DFT results

Within r2SCAN+rVV10, iPrOH adsorbed on bare bixbyite In2O3(111) (non-dissociative adsorption, θ = 0.56 nm⁻²) is found to have an adsorbate binding energy E_b (more negative = stronger binding) of -1.33 eV.
SiH2I2 adsorbed on bare MgO(100) (coverage 0.71 per nm², intact) was studied in r2SCAN+rVV10 (remark: not checked against measurements), where its adsorbate binding energy E_b (more negative = stronger binding) equals -1.47 eV.
pyridine adsorbed on fluorinated monoclinic ZrO2(001), with 7.5 bridging F per nm² (non-dissociative adsorption, θ = 0.93 nm⁻²) was studied in ωB97M-V//r2SCAN+rVV10 (remark: not checked against measurements), where its adsorbate binding energy E_b (more negative = stronger binding) equals -1.59 eV.
H₂O on acac-precovered Mo(110) (2.3 acac/nm²) (1.75 nm² cell, acac: acetylacetonate) was studied in r2SCAN+rVV10//rev-vdW-DF2 (remark: the same calculation in rev-vdW-DF2 missed its lab check on clean surfaces; the layer has a lower arrangement that the search missed), where its adsorption energy ΔE_ads (exothermic negative) equals -0.97 eV.
Within rev-vdW-DF2, the MeCpPtMe3 + clean Pd(111) adsorption system (non-dissociative adsorption, θ = 0.95 nm⁻²) (remark: the same calculation in r2SCAN+rVV10 missed its lab check) is found to have an adsorbate binding energy E_b (more negative = stronger binding) of -1.25 eV.
Within RPBE//rev-vdW-DF2, Si₂H₆ on Si-terminated NiSi₂(111) with 15.6 preadsorbed Si atoms per nm² (lateral cell area: 1.15 nm²) (remark: the same calculation in rev-vdW-DF2 missed its lab check on clean surfaces) is found to have an adsorption energy ΔE_ads (exothermic negative) of 0.27 eV and an adsorption energy relative to that on the clean surface (positive = destabilized) of 0.07 eV.
N2O adsorbed on Ru(0001) precovered with 9.8 CO per nm² (1.02 nm² cell) was studied in r2SCAN+rVV10//rev-vdW-DF2 (remark: the same calculation in rev-vdW-DF2 missed its lab check on clean surfaces), where its adsorption energy ΔE_ads (exothermic negative) equals -0.93 eV.
Within HSE06-D3//r2SCAN+rVV10, SiMe4 adsorbed on amorphous Al2O3 with 7.2 F per nm² (coverage 0.90 per nm², intact) (remark: not checked against measurements; one small patch, and a learned potential made the glass; the surface is metastable, as it has a lower form) is found to have an adsorbate binding energy E_b (more negative = stronger binding) of -0.70 eV.
H₂O adsorbed on the Rh(111) surface with 1.9 preadsorbed Cp ligands per nm² (lateral cell area: 1.57 nm²) was studied in RPBE//rev-vdW-DF2 (remark: the same calculation in rev-vdW-DF2 missed its lab check on clean surfaces), where its adsorption energy ΔE_ads (exothermic negative) equals -0.11 eV.
Within r2SCAN+rVV10//rev-vdW-DF2, AlCl₂I surface species on a NiAl(100) slab with aluminum termination (remark: the same calculation in rev-vdW-DF2 missed its lab check; some starts fell apart, so it may be short-lived) is found to have an adsorption energy ΔE_ads (exothermic negative) of -3.07 eV and a formation energy ΔE_f with respect to solid aluminum and gaseous HCl, HI and H₂ of -6.08 eV.
Within rev-vdW-DF2, TiCl₄ on N(CH₃)₂-covered C54 TiSi₂(111) (Si-terminated, initially 3.7 N(CH₃)₂/nm²) (lateral cell area: 1.36 nm²) (remark: this method missed its lab check on clean surfaces) is found to have an adsorption energy ΔE_ads (exothermic negative) of -0.68 eV.
Within optB88-vdW//rev-vdW-DF2, atomic Cl adsorbed on Si-terminated CoSi2(111) precovered with 2.7 Me-amd per nm² (1.49 nm² cell, Me-amd: N,N'-dimethylacetamidinate) (remark: the same calculation in rev-vdW-DF2 missed its lab check on clean surfaces; the layer rearranges into a lower form than its reference; the layer has a lower arrangement that the search missed) is found to have an adsorption energy ΔE_ads (exothermic negative) of -3.77 eV.